1. tetragonal Y2BiO2 (I4/mmm, tetragonal): DFT-r2SCAN incompressibility 76 GPa
2. monoclinic CrTiTe4 (C2/m, monoclinic): DFT-r2SCAN incompressibility 25 GPa
3. monoclinic Cu2CdGeSeS3 (Cm, monoclinic): DFT-r2SCAN incompressibility 74 GPa
4. Mn2SiB2 (Cmmm): DFT-r2SCAN incompressibility 177 GPa
5. tetragonal Hf3MnPt12 (P4/mmm, tetragonal): DFT-r2SCAN incompressibility 242 GPa
6. rhombohedral Hf5Al2C3 (R-3m, rhombohedral): DFT-r2SCAN incompressibility 156 GPa
7. tetragonal La4SnTe3 (I4/mmm, tetragonal): DFT-r2SCAN incompressibility 55 GPa
8. rhombohedral Sc2AsTe (R-3m, rhombohedral): r²SCAN+rVV10 incompressibility 81 GPa
9. YAl2N3 (Cmc21): DFT-r2SCAN incompressibility 176 GPa
10. monoclinic Hg2Cd2ZnTe5 (C2, monoclinic): r²SCAN+rVV10 incompressibility 45 GPa
11. monoclinic Fe5Ge2 (C2/m, monoclinic): DFT-r2SCAN incompressibility 144 GPa
12. monoclinic In2F3 (C2/m, monoclinic): DFT-r2SCAN incompressibility 37 GPa
13. pseudobrookite-type Sc2TiO5: r²SCAN+U+rVV10 incompressibility 180 GPa
14. NiAs-type AlP (P63/mmc): DFT-r2SCAN incompressibility 114 GPa; vs lab value: AlP (F-43m): bulk modulus = 95 GPa
15. SrCu4P3 (P4/mmm): DFT-r2SCAN incompressibility 105 GPa
16. tetragonal Ti5Ni3 (P4/mmm, tetragonal): DFT-r2SCAN incompressibility 153 GPa
17. orthorhombic Mn2CoAl2B2 (Cmmm, orthorhombic): DFT-r2SCAN incompressibility 147 GPa
18. tetragonal Sc2CoIn8 (P4/mmm, tetragonal): DFT-r2SCAN incompressibility 74 GPa
19. tetragonal BaAgIn2Sn (I4mm, tetragonal): DFT-r2SCAN incompressibility 46 GPa
20. BaGdO2 (R-3m): DFT-r2SCAN incompressibility 104 GPa
21. cubic Sr3Sc2Ge3O12 (Ia-3d, cubic): DFT-r2SCAN incompressibility 128 GPa
22. YO (R-3m): r²SCAN+rVV10 incompressibility 115 GPa
23. orthorhombic CsGeB3O7 (Pna21, orthorhombic): DFT-r2SCAN incompressibility 34 GPa
24. tetragonal ScNi2Si3 (I4/mmm, tetragonal): DFT-PBEsol incompressibility 151 GPa